Relaxed structures from a DFT study of Ru on Ta's site at the ⟨100⟩ edge dislocation in Ta (Im-3m)

They can include metastable forms and reference structures, such as a clean host or a free molecule. Learned potentials proposed many of the starting structures, and made any amorphous part.

The defect in the dipole's cell (RuTa407), relaxed in PBEsol with the first 200 atoms held:
408
Lattice="28.0768 0 0 0.112 27.8346 2.3206 0 0 9.2825" pbc="T T T"
Ta 12.309 1.242 2.318
Ta 5.327 1.472 2.318
Ta 8.729 1.502 2.318
Ta 14.313 3.249 2.318
Ta 3.347 3.497 2.319
Ta 10.697 3.538 2.317
Ta 7.019 3.828 2.317
Ta 16.106 5.436 2.319
Ta 19.435 5.353 2.319
Ta 26.097 5.458 2.318
Ta 1.37 5.593 2.318
Ta 12.763 5.572 2.317
Ta 4.778 5.749 2.321
Ta 9.258 5.774 2.313
Ta 17.836 7.697 2.318
Ta 21.106 7.659 2.319
Ta 24.381 7.711 2.319
Ta 14.589 7.81 2.318
Ta 27.636 7.831 2.318
Ta 2.739 8.019 2.319
Ta 11.427 8.005 2.315
Ta 5.71 8.284 2.317
Ta 8.484 8.375 2.315
Ta 19.503 10.005 2.319
Ta 22.727 10.01 2.32
Ta 16.317 10.117 2.317
Ta 25.921 10.127 2.32
Ta 0.963 10.323 2.319
Ta 13.211 10.316 2.317
Ta 4.005 10.595 2.318
Ta 10.188 10.617 2.316
Ta 7.082 10.804 2.316
Ta 14.852 12.637 2.318
Ta 2.404 12.882 2.318
Ta 11.787 12.89 2.317
Ta 5.515 13.109 2.318
Ta 8.672 13.114 2.316
Ta 3.933 15.4 2.317
Ta 10.266 15.406 2.318
Ta 7.101 15.495 2.317
Ta 5.497 17.825 2.317
Ta 8.721 17.83 2.318
Ta 10.388 20.138 2.319
Ta 7.118 20.176 2.318
Ta 5.461 22.47 2.318
Ta 8.789 22.482 2.318
Ta 10.51 24.734 2.319
Ta 7.131 24.783 2.318
Ta 5.442 27.041 2.318
Ta 8.841 27.06 2.318
Ta 3.553 1.359 4.638
Ta 10.469 1.425 4.638
Ta 7.043 1.525 4.638
Ta 1.551 3.376 4.639
Ta 12.562 3.352 4.638
Ta 5.207 3.688 4.639
Ta 8.789 3.801 4.638
Ta 17.769 5.387 4.64
Ta 24.431 5.407 4.639
Ta 14.436 5.5 4.639
Ta 27.765 5.52 4.638
Ta 11.097 5.629 4.637
Ta 3.053 5.663 4.64
Ta 6.778 5.936 4.645
Ta 16.206 7.748 4.639
Ta 19.47 7.666 4.639
Ta 22.744 7.674 4.64
Ta 26.014 7.767 4.639
Ta 1.161 7.909 4.639
Ta 12.992 7.902 4.637
Ta 4.266 8.111 4.638
Ta 9.918 8.076 4.635
Ta 7.119 8.6 4.637
Ta 17.903 10.046 4.639
Ta 21.115 9.994 4.641
Ta 24.33 10.056 4.641
Ta 14.75 10.207 4.638
Ta 27.495 10.216 4.64
Ta 2.487 10.444 4.639
Ta 11.692 10.442 4.636
Ta 5.509 10.768 4.638
Ta 8.679 10.779 4.637
Ta 0.867 12.76 4.639
Ta 13.315 12.758 4.638
Ta 3.943 13.016 4.638
Ta 10.246 13.026 4.637
Ta 7.096 13.143 4.637
Ta 11.829 15.316 4.639
Ta 5.514 15.464 4.637
Ta 8.687 15.472 4.638
Ta 7.109 17.841 4.638
Ta 10.322 17.789 4.639
Ta 5.48 20.161 4.638
Ta 8.754 20.169 4.639
Ta 10.455 22.448 4.638
Ta 7.124 22.491 4.639
Ta 5.441 24.76 4.639
Ta 8.823 24.775 4.639
Ta 10.546 27.007 4.639
Ta 7.143 27.07 4.639
Ta 12.309 1.242 6.959
Ta 5.327 1.472 6.959
Ta 8.729 1.501 6.959
Ta 14.313 3.249 6.96
Ta 3.347 3.497 6.96
Ta 10.697 3.538 6.958
Ta 7.019 3.828 6.959
Ta 16.106 5.436 6.96
Ta 19.435 5.353 6.96
Ta 26.097 5.458 6.959
Ta 1.37 5.593 6.959
Ta 12.763 5.572 6.958
Ta 4.778 5.749 6.962
Ta 9.258 5.774 6.954
Ta 17.836 7.697 6.96
Ta 21.106 7.659 6.961
Ta 24.381 7.711 6.96
Ta 14.589 7.81 6.959
Ta 27.636 7.831 6.959
Ta 2.739 8.019 6.96
Ta 11.427 8.005 6.956
Ta 5.71 8.284 6.958
Ta 8.484 8.375 6.956
Ta 19.503 10.005 6.96
Ta 22.727 10.01 6.962
Ta 16.317 10.117 6.959
Ta 25.921 10.127 6.961
Ta 0.963 10.323 6.96
Ta 13.211 10.316 6.958
Ta 4.005 10.595 6.959
Ta 10.188 10.617 6.957
Ta 7.082 10.804 6.958
Ta 14.852 12.637 6.959
Ta 2.404 12.882 6.959
Ta 11.787 12.89 6.958
Ta 5.515 13.109 6.959
Ta 8.672 13.114 6.957
Ta 3.933 15.4 6.958
Ta 10.266 15.406 6.959
Ta 7.101 15.495 6.958
Ta 5.497 17.825 6.958
Ta 8.721 17.83 6.959
Ta 10.388 20.138 6.96
Ta 7.118 20.176 6.959
Ta 5.461 22.47 6.96
Ta 8.789 22.482 6.959
Ta 10.51 24.734 6.96
Ta 7.131 24.783 6.959
Ta 5.442 27.041 6.959
Ta 8.841 27.06 6.96
Ta 3.553 1.359 9.279
Ta 10.469 1.425 9.279
Ta 7.043 1.525 9.279
Ta 1.551 3.376 9.28
Ta 12.562 3.352 9.279
Ta 5.206 3.688 9.28
Ta 8.789 3.801 9.279
Ta 17.769 5.387 9.281
Ta 24.431 5.407 9.279
Ta 14.436 5.5 9.28
Ta 27.765 5.52 9.279
Ta 11.097 5.629 9.277
Ta 3.053 5.663 9.281
Ta 6.778 5.936 9.285
Ta 16.206 7.748 9.28
Ta 19.47 7.666 9.28
Ta 22.744 7.674 9.281
Ta 26.014 7.767 9.28
Ta 1.161 7.909 9.28
Ta 12.992 7.902 9.277
Ta 4.266 8.111 9.279
Ta 9.918 8.076 9.276
Ta 7.119 8.6 9.277
Ta 17.903 10.046 9.279
Ta 21.115 9.994 9.281
Ta 24.33 10.056 9.282
Ta 14.75 10.207 9.279
Ta 27.495 10.216 9.28
Ta 2.487 10.444 9.28
Ta 11.692 10.442 9.277
Ta 5.509 10.768 9.279
Ta 8.679 10.779 9.277
Ta 0.867 12.76 9.28
Ta 13.315 12.758 9.279
Ta 3.943 13.016 9.279
Ta 10.246 13.026 9.278
Ta 7.096 13.143 9.278
Ta 11.829 15.316 9.28
Ta 5.514 15.464 9.278
Ta 8.687 15.472 9.279
Ta 7.109 17.841 9.278
Ta 10.322 17.789 9.28
Ta 5.48 20.161 9.279
Ta 8.754 20.169 9.28
Ta 10.455 22.448 9.279
Ta 7.125 22.491 9.279
Ta 5.441 24.76 9.28
Ta 8.823 24.775 9.28
Ta 10.546 27.007 9.279
Ta 7.143 27.07 9.279
Ta 19.38 0.766 2.318
Ta 22.785 0.799 2.319
Ta 15.97 0.892 2.318
Ta 26.257 0.973 2.319
Ta 1.749 1.22 2.318
Ta 21.087 3.049 2.318
Ta 17.712 3.094 2.318
Ta 24.461 3.127 2.318
Ta 27.889 3.282 2.319
Ta 22.759 5.367 2.318
Ta 17.967 12.421 2.318
Ta 21.13 12.352 2.318
Ta 24.287 12.451 2.319
Ta 27.395 12.648 2.319
Ta 19.56 14.722 2.316
Ta 22.707 14.768 2.313
Ta 16.431 14.913 2.318
Ta 25.794 14.974 2.316
Ta 0.803 15.194 2.32
Ta 13.365 15.194 2.32
Ta 17.99 17.15 2.314
Ta 21.137 17.056 2.311
Ta 24.172 17.301 2.307
Ta 14.981 17.506 2.322
Ta 27.231 17.516 2.317
Ta 2.294 17.699 2.319
Ta 11.898 17.718 2.32
Ta 19.6 19.293 2.314
Ta 22.409 19.653 2.311
Ta 16.743 19.835 2.331
Ta 25.47 19.834 2.315
Ta 0.591 19.99 2.322
Ta 13.63 20.036 2.323
Ta 3.844 20.115 2.318
Ta 19.19 21.947 2.29
Ta 23.513 22.083 2.278
Ta 26.883 22.239 2.321
Ta 15.476 22.291 2.32
Ta 2.135 22.369 2.32
Ta 12.122 22.406 2.32
Ta 21.301 24.02 2.34
Ta 17.652 24.209 2.304
Ta 24.934 24.36 2.31
Ta 0.36 24.565 2.319
Ta 13.917 24.591 2.323
Ta 3.761 24.712 2.32
Ta 19.522 26.294 2.312
Ta 22.937 26.382 2.31
Ta 15.975 26.536 2.316
Ta 26.524 26.648 2.323
Ta 1.993 26.884 2.318
Ta 12.276 26.923 2.319
Ta 17.685 0.803 4.644
Ta 21.076 0.758 4.642
Ta 24.508 0.875 4.638
Ta 14.186 1.033 4.64
Ta 28.034 1.093 4.638
Ta 19.396 3.05 4.642
Ta 22.775 3.078 4.639
Ta 16.02 3.157 4.64
Ta 26.166 3.197 4.637
Ta 21.096 5.344 4.64
Ta 19.546 12.359 4.64
Ta 22.714 12.382 4.641
Ta 16.399 12.512 4.639
Ta 25.848 12.54 4.64
Ta 21.135 14.706 4.639
Ta 17.989 14.786 4.64
Ta 24.258 14.858 4.64
Ta 14.901 15.066 4.64
Ta 27.334 15.084 4.639
Ta 2.357 15.306 4.638
Ta 19.542 17.057 4.639
Ta 22.671 17.141 4.639
Ta 16.501 17.357 4.64
Ta 25.691 17.413 4.639
Ta 0.708 17.615 4.639
Ta 13.456 17.627 4.639
Ta 3.891 17.773 4.637
Ta 21.01 19.358 4.639
Ta 18.229 19.691 4.641
Ta 23.906 19.748 4.639
Ta 15.215 19.928 4.642
Ta 27.049 19.924 4.639
Ta 2.211 20.055 4.638
Ta 12.017 20.097 4.639
Ta 21.651 21.97 4.639
Ta 17.205 22.211 4.644
Ta 25.188 22.171 4.639
Ta 0.47 22.306 4.639
Ta 13.805 22.346 4.64
Ta 3.797 22.422 4.639
Ta 19.507 24.02 4.64
Ta 23.115 24.203 4.639
Ta 15.725 24.461 4.639
Ta 26.695 24.465 4.639
Ta 2.07 24.643 4.639
Ta 12.21 24.672 4.639
Ta 21.2 26.325 4.639
Ta 17.794 26.373 4.639
Ta 24.718 26.512 4.64
Ta 0.227 26.764 4.639
Ta 14.094 26.764 4.638
Ta 3.73 26.979 4.638
Ta 21.302 24.022 6.94
Ta 19.374 0.753 6.959
Ta 22.787 0.808 6.96
Ta 15.97 0.883 6.96
Ta 26.263 0.985 6.96
Ta 1.75 1.222 6.959
Ta 21.088 3.046 6.96
Ta 17.707 3.091 6.959
Ta 24.463 3.131 6.959
Ta 27.889 3.283 6.96
Ta 22.76 5.367 6.96
Ta 17.967 12.421 6.961
Ta 21.13 12.352 6.963
Ta 24.287 12.451 6.962
Ta 27.396 12.647 6.961
Ta 19.561 14.723 6.964
Ta 22.707 14.769 6.967
Ta 16.431 14.913 6.962
Ta 25.794 14.974 6.963
Ta 0.803 15.194 6.959
Ta 13.365 15.194 6.958
Ta 17.989 17.149 6.965
Ta 21.137 17.056 6.968
Ta 24.171 17.301 6.97
Ta 14.981 17.506 6.958
Ta 27.231 17.516 6.962
Ta 2.294 17.699 6.956
Ta 11.898 17.718 6.959
Ta 19.598 19.292 6.966
Ta 22.408 19.653 6.967
Ta 16.743 19.835 6.952
Ta 25.469 19.835 6.963
Ta 0.591 19.99 6.956
Ta 13.63 20.035 6.957
Ta 3.844 20.115 6.957
Ta 19.198 21.946 7.007
Ta 23.513 22.083 7.001
Ta 26.883 22.239 6.958
Ta 15.476 22.291 6.963
Ta 2.135 22.369 6.959
Ta 12.121 22.406 6.957
Ta 17.654 24.208 6.975
Ta 24.934 24.36 6.967
Ta 0.36 24.565 6.959
Ta 13.917 24.591 6.954
Ta 3.761 24.712 6.959
Ta 19.522 26.294 6.964
Ta 22.938 26.382 6.968
Ta 15.975 26.536 6.962
Ta 26.524 26.648 6.956
Ta 1.993 26.884 6.958
Ta 12.277 26.923 6.957
Ta 17.686 0.803 9.275
Ta 21.076 0.757 9.277
Ta 24.508 0.875 9.284
Ta 14.185 1.034 9.28
Ta 28.034 1.093 9.282
Ta 19.396 3.05 9.278
Ta 22.776 3.078 9.28
Ta 16.021 3.156 9.279
Ta 26.166 3.197 9.282
Ta 21.097 5.343 9.28
Ta 19.546 12.365 9.281
Ta 22.712 12.389 9.282
Ta 16.4 12.511 9.28
Ta 25.847 12.541 9.281
Ta 21.131 14.729 9.281
Ta 17.99 14.793 9.282
Ta 24.256 14.87 9.281
Ta 14.897 15.059 9.281
Ta 27.337 15.081 9.28
Ta 2.357 15.308 9.28
Ta 19.554 17.105 9.281
Ta 22.638 17.213 9.28
Ta 16.488 17.337 9.282
Ta 25.696 17.41 9.281
Ta 0.715 17.616 9.279
Ta 13.453 17.627 9.281
Ta 3.892 17.773 9.278
Ta 18.167 19.656 9.283
Ta 20.941 19.66 9.279
Ta 23.928 19.739 9.28
Ta 15.205 19.925 9.282
Ta 27.077 19.915 9.28
Ta 2.216 20.058 9.28
Ta 12.019 20.097 9.28
Ru 22.026 21.98 9.28
Ta 17.181 22.216 9.283
Ta 25.257 22.16 9.28
Ta 0.476 22.309 9.281
Ta 13.797 22.342 9.281
Ta 3.796 22.423 9.28
Ta 19.657 23.88 9.281
Ta 23.133 24.235 9.281
Ta 15.676 24.467 9.28
Ta 26.707 24.478 9.28
Ta 2.073 24.646 9.28
Ta 12.208 24.671 9.28
Ta 17.81 26.32 9.279
Ta 21.207 26.302 9.28
Ta 24.741 26.537 9.281
Ta 0.227 26.77 9.28
Ta 14.077 26.768 9.279
Ta 3.73 26.979 9.279

The defect in the dipole's cell (RuTa407), relaxed in PBEsol with the first 194 atoms held:
408
Lattice="28.0768 0 0 0.112 27.8346 2.3206 0 0 9.2825" pbc="T T T"
Ta 19.383 0.775 2.318
Ta 22.782 0.793 2.319
Ta 15.951 0.914 2.319
Ta 26.24 0.953 2.319
Ta 17.715 3.101 2.318
Ta 21.093 3.052 2.319
Ta 24.468 3.122 2.318
Ta 14.313 3.249 2.318
Ta 27.883 3.274 2.318
Ta 3.347 3.497 2.319
Ta 10.697 3.538 2.317
Ta 7.019 3.828 2.317
Ta 16.106 5.436 2.319
Ta 19.435 5.353 2.319
Ta 22.764 5.365 2.319
Ta 26.097 5.458 2.318
Ta 1.37 5.593 2.318
Ta 12.763 5.572 2.317
Ta 4.778 5.749 2.321
Ta 9.258 5.774 2.313
Ta 17.836 7.697 2.318
Ta 21.106 7.659 2.319
Ta 24.381 7.711 2.319
Ta 14.589 7.81 2.318
Ta 27.636 7.831 2.318
Ta 2.739 8.019 2.319
Ta 11.427 8.005 2.315
Ta 5.71 8.284 2.317
Ta 8.484 8.375 2.315
Ta 19.503 10.005 2.319
Ta 22.727 10.01 2.32
Ta 16.317 10.117 2.317
Ta 25.921 10.127 2.32
Ta 0.963 10.323 2.319
Ta 13.211 10.316 2.317
Ta 21.123 12.34 2.32
Ta 17.958 12.429 2.319
Ta 24.292 12.435 2.32
Ta 19.552 14.721 2.321
Ta 22.71 14.726 2.319
Ta 21.143 17.031 2.32
Ta 19.74 19.46 2.322
Ta 22.514 19.551 2.32
Ta 18.967 22.061 2.325
Ta 23.446 22.086 2.318
Ta 21.206 24.007 2.319
Ta 19.495 26.333 2.319
Ta 22.897 26.362 2.319
Ta 17.678 0.828 4.639
Ta 21.081 0.765 4.639
Ta 24.498 0.855 4.64
Ta 19.401 3.06 4.639
Ta 22.783 3.075 4.639
Ta 16.023 3.164 4.639
Ta 26.164 3.188 4.639
Ta 1.551 3.376 4.639
Ta 12.562 3.352 4.638
Ta 5.207 3.688 4.639
Ta 8.789 3.801 4.638
Ta 21.1 5.344 4.639
Ta 17.769 5.387 4.64
Ta 24.431 5.407 4.639
Ta 14.436 5.5 4.639
Ta 27.765 5.52 4.638
Ta 11.097 5.629 4.637
Ta 3.053 5.663 4.64
Ta 6.778 5.936 4.645
Ta 16.206 7.748 4.639
Ta 19.47 7.666 4.639
Ta 22.744 7.674 4.64
Ta 26.014 7.767 4.639
Ta 1.161 7.909 4.639
Ta 12.992 7.902 4.637
Ta 4.266 8.111 4.638
Ta 9.918 8.076 4.635
Ta 7.119 8.6 4.637
Ta 17.903 10.046 4.639
Ta 21.115 9.994 4.641
Ta 24.33 10.056 4.641
Ta 14.75 10.207 4.638
Ta 27.495 10.216 4.64
Ta 19.537 12.363 4.64
Ta 22.71 12.371 4.641
Ta 16.396 12.52 4.639
Ta 25.858 12.526 4.64
Ta 21.129 14.691 4.641
Ta 17.979 14.809 4.641
Ta 24.281 14.818 4.64
Ta 19.545 17.056 4.641
Ta 22.715 17.067 4.64
Ta 21.105 19.235 4.641
Ta 21.446 21.899 4.638
Ta 19.435 24.034 4.64
Ta 23.018 24.146 4.639
Ta 21.181 26.31 4.64
Ta 17.755 26.41 4.64
Ta 24.671 26.476 4.64
Ta 19.383 0.775 6.96
Ta 22.782 0.793 6.96
Ta 15.951 0.914 6.96
Ta 26.24 0.953 6.96
Ta 17.715 3.101 6.96
Ta 21.093 3.052 6.96
Ta 24.468 3.122 6.959
Ta 14.313 3.249 6.96
Ta 27.883 3.274 6.959
Ta 3.347 3.497 6.96
Ta 10.697 3.538 6.958
Ta 7.019 3.828 6.959
Ta 16.106 5.436 6.96
Ta 19.435 5.353 6.96
Ta 22.764 5.365 6.96
Ta 26.097 5.458 6.959
Ta 1.37 5.593 6.959
Ta 12.763 5.572 6.958
Ta 4.778 5.749 6.962
Ta 9.258 5.774 6.954
Ta 17.836 7.697 6.96
Ta 21.106 7.659 6.961
Ta 24.381 7.711 6.96
Ta 14.589 7.81 6.959
Ta 27.636 7.831 6.959
Ta 2.739 8.019 6.96
Ta 11.427 8.005 6.956
Ta 5.71 8.284 6.958
Ta 8.484 8.375 6.956
Ta 19.503 10.005 6.96
Ta 22.727 10.01 6.962
Ta 16.317 10.117 6.959
Ta 25.921 10.127 6.961
Ta 0.963 10.323 6.96
Ta 13.211 10.316 6.958
Ta 21.123 12.34 6.962
Ta 17.958 12.429 6.96
Ta 24.292 12.435 6.961
Ta 19.552 14.721 6.962
Ta 22.71 14.726 6.961
Ta 21.143 17.031 6.961
Ta 19.741 19.461 6.963
Ta 22.515 19.551 6.961
Ta 18.966 22.062 6.966
Ta 23.446 22.086 6.959
Ta 21.206 24.007 6.961
Ta 19.495 26.333 6.96
Ta 22.897 26.362 6.96
Ta 17.678 0.828 9.28
Ta 21.081 0.765 9.28
Ta 24.498 0.855 9.281
Ta 19.401 3.06 9.28
Ta 22.783 3.075 9.28
Ta 16.023 3.164 9.28
Ta 26.164 3.188 9.28
Ta 1.551 3.376 9.28
Ta 12.562 3.352 9.279
Ta 5.206 3.688 9.28
Ta 8.789 3.801 9.279
Ta 21.1 5.343 9.28
Ta 17.769 5.387 9.281
Ta 24.431 5.407 9.279
Ta 14.436 5.5 9.28
Ta 27.765 5.52 9.279
Ta 11.097 5.629 9.277
Ta 3.053 5.663 9.281
Ta 6.778 5.936 9.285
Ta 16.206 7.748 9.28
Ta 19.47 7.666 9.28
Ta 22.744 7.674 9.281
Ta 26.014 7.767 9.28
Ta 1.161 7.909 9.28
Ta 12.992 7.902 9.277
Ta 4.266 8.111 9.279
Ta 9.918 8.076 9.276
Ta 7.119 8.6 9.277
Ta 17.903 10.046 9.279
Ta 21.115 9.994 9.281
Ta 24.33 10.056 9.282
Ta 14.75 10.207 9.279
Ta 27.495 10.216 9.28
Ta 19.537 12.363 9.281
Ta 22.71 12.371 9.282
Ta 16.395 12.52 9.279
Ta 25.858 12.526 9.28
Ta 21.129 14.691 9.282
Ta 17.979 14.809 9.282
Ta 24.282 14.818 9.281
Ta 19.545 17.056 9.282
Ta 22.715 17.067 9.281
Ta 21.105 19.235 9.282
Ta 21.447 21.899 9.277
Ta 19.435 24.034 9.281
Ta 23.018 24.146 9.28
Ta 21.181 26.31 9.28
Ta 17.755 26.41 9.281
Ta 24.671 26.476 9.281
Ta 1.74 1.214 2.318
Ta 12.309 1.242 2.317
Ta 5.327 1.47 2.32
Ta 8.729 1.499 2.32
Ta 4.004 10.596 2.318
Ta 10.188 10.618 2.316
Ta 7.081 10.803 2.317
Ta 14.85 12.639 2.318
Ta 27.406 12.643 2.319
Ta 2.405 12.886 2.318
Ta 11.785 12.895 2.317
Ta 5.514 13.106 2.317
Ta 8.672 13.111 2.316
Ta 16.436 14.946 2.319
Ta 25.822 14.954 2.32
Ta 0.825 15.199 2.319
Ta 13.368 15.203 2.318
Ta 3.939 15.406 2.317
Ta 10.26 15.413 2.317
Ta 7.101 15.488 2.316
Ta 18.034 17.218 2.32
Ta 24.221 17.239 2.319
Ta 15.008 17.521 2.319
Ta 27.266 17.514 2.319
Ta 2.311 17.714 2.318
Ta 11.899 17.725 2.318
Ta 5.501 17.833 2.317
Ta 8.717 17.838 2.317
Ta 16.794 19.83 2.322
Ta 25.488 19.816 2.319
Ta 0.598 20.004 2.319
Ta 13.626 20.024 2.319
Ta 3.867 20.125 2.318
Ta 10.365 20.138 2.317
Ta 7.118 20.173 2.317
Ta 26.862 22.24 2.319
Ta 15.452 22.261 2.319
Ta 2.141 22.37 2.32
Ta 12.103 22.391 2.317
Ta 5.466 22.461 2.319
Ta 8.783 22.473 2.317
Ta 17.524 24.296 2.319
Ta 24.88 24.337 2.318
Ta 0.35 24.556 2.319
Ta 13.902 24.581 2.318
Ta 3.766 24.707 2.319
Ta 10.5 24.727 2.318
Ta 7.131 24.793 2.318
Ta 15.911 26.59 2.319
Ta 26.489 26.617 2.319
Ta 1.988 26.876 2.318
Ta 12.27 26.915 2.318
Ta 5.441 27.043 2.318
Ta 8.842 27.062 2.318
Ta 14.159 1.057 4.639
Ta 28.018 1.076 4.639
Ta 3.552 1.357 4.639
Ta 10.471 1.423 4.638
Ta 7.042 1.521 4.638
Ta 2.487 10.445 4.64
Ta 11.692 10.444 4.637
Ta 5.509 10.77 4.64
Ta 8.679 10.781 4.638
Ta 0.869 12.763 4.639
Ta 13.313 12.761 4.639
Ta 3.944 13.021 4.639
Ta 10.245 13.031 4.637
Ta 7.095 13.149 4.637
Ta 14.906 15.08 4.639
Ta 27.361 15.077 4.64
Ta 2.373 15.315 4.64
Ta 11.823 15.322 4.64
Ta 5.515 15.469 4.641
Ta 8.686 15.476 4.642
Ta 16.531 17.394 4.64
Ta 25.738 17.39 4.638
Ta 0.735 17.623 4.64
Ta 13.468 17.632 4.64
Ta 3.908 17.787 4.642
Ta 7.108 17.826 4.618
Ta 10.307 17.797 4.644
Ta 23.958 19.724 4.639
Ta 18.306 19.761 4.642
Ta 15.231 19.934 4.64
Ta 27.064 19.926 4.639
Ta 2.224 20.067 4.639
Ta 12.004 20.084 4.638
Ta 17.125 22.208 4.64
Ta 25.174 22.172 4.638
Ta 0.469 22.31 4.641
Ta 13.778 22.33 4.64
Ta 3.812 22.417 4.645
Ta 10.437 22.437 4.643
Ta 7.126 22.502 4.621
Ta 15.655 24.481 4.639
Ta 26.679 24.457 4.638
Ta 2.07 24.64 4.641
Ta 12.192 24.663 4.64
Ta 5.445 24.753 4.647
Ta 8.82 24.768 4.646
Ta 0.213 26.753 4.64
Ta 14.058 26.774 4.639
Ta 3.728 26.975 4.639
Ta 10.544 27.002 4.639
Ta 7.143 27.064 4.638
Ta 5.514 20.156 4.68
Ta 8.72 20.164 4.68
Ta 1.74 1.214 6.959
Ta 12.308 1.242 6.959
Ta 5.327 1.47 6.957
Ta 8.73 1.499 6.957
Ta 4.004 10.598 6.96
Ta 10.188 10.619 6.958
Ta 7.081 10.806 6.958
Ta 14.85 12.638 6.959
Ta 27.405 12.642 6.96
Ta 2.406 12.887 6.96
Ta 11.784 12.896 6.958
Ta 5.516 13.115 6.959
Ta 8.671 13.121 6.957
Ta 16.436 14.946 6.961
Ta 25.822 14.954 6.96
Ta 0.825 15.2 6.96
Ta 13.368 15.204 6.96
Ta 3.943 15.416 6.958
Ta 10.256 15.424 6.959
Ta 7.1 15.511 6.958
Ta 18.035 17.218 6.961
Ta 24.22 17.239 6.96
Ta 15.014 17.52 6.96
Ta 27.261 17.512 6.96
Ta 2.31 17.713 6.959
Ta 11.9 17.723 6.959
Ta 5.527 17.869 6.958
Ta 8.689 17.875 6.958
Ta 16.796 19.831 6.963
Ta 25.487 19.817 6.96
Ta 0.587 20.004 6.96
Ta 13.638 20.025 6.96
Ta 3.827 20.12 6.96
Ta 10.405 20.133 6.958
Ru 7.117 20.165 6.958
Ta 26.856 22.24 6.96
Ta 15.459 22.263 6.961
Ta 2.14 22.373 6.961
Ta 5.5 22.418 6.96
Ta 8.751 22.431 6.959
Ta 12.107 22.394 6.959
Ta 17.525 24.297 6.96
Ta 24.879 24.336 6.959
Ta 0.348 24.556 6.96
Ta 13.905 24.581 6.959
Ta 3.772 24.696 6.96
Ta 10.494 24.717 6.96
Ta 7.133 24.765 6.959
Ta 15.913 26.591 6.96
Ta 26.486 26.618 6.96
Ta 1.989 26.876 6.959
Ta 12.27 26.915 6.959
Ta 5.442 27.035 6.959
Ta 8.84 27.054 6.96
Ta 5.513 20.156 9.238
Ta 8.72 20.164 9.237
Ta 14.16 1.057 9.28
Ta 28.017 1.077 9.281
Ta 3.553 1.357 9.28
Ta 10.47 1.423 9.279
Ta 7.043 1.526 9.28
Ta 2.487 10.446 9.281
Ta 11.692 10.443 9.277
Ta 5.509 10.77 9.278
Ta 8.679 10.781 9.277
Ta 0.868 12.763 9.28
Ta 13.313 12.761 9.279
Ta 3.943 13.021 9.279
Ta 10.245 13.031 9.278
Ta 7.096 13.149 9.279
Ta 14.906 15.08 9.28
Ta 27.361 15.077 9.281
Ta 2.372 15.316 9.279
Ta 11.823 15.322 9.279
Ta 5.515 15.468 9.274
Ta 8.685 15.477 9.274
Ta 16.531 17.394 9.283
Ta 25.738 17.391 9.281
Ta 0.735 17.623 9.279
Ta 13.469 17.632 9.279
Ta 3.907 17.787 9.274
Ta 7.108 17.826 9.297
Ta 10.307 17.797 9.274
Ta 23.959 19.724 9.282
Ta 18.306 19.76 9.284
Ta 15.231 19.934 9.283
Ta 27.063 19.926 9.282
Ta 2.224 20.067 9.281
Ta 12.004 20.084 9.279
Ta 17.125 22.208 9.283
Ta 25.173 22.172 9.281
Ta 0.469 22.31 9.28
Ta 13.779 22.33 9.278
Ta 3.812 22.417 9.276
Ta 10.437 22.438 9.274
Ta 7.125 22.502 9.298
Ta 15.656 24.481 9.281
Ta 26.679 24.457 9.281
Ta 2.07 24.64 9.279
Ta 12.192 24.663 9.278
Ta 5.445 24.753 9.273
Ta 8.82 24.768 9.273
Ta 0.212 26.753 9.279
Ta 14.058 26.774 9.279
Ta 3.729 26.974 9.278
Ta 10.544 27.002 9.279
Ta 7.143 27.065 9.28
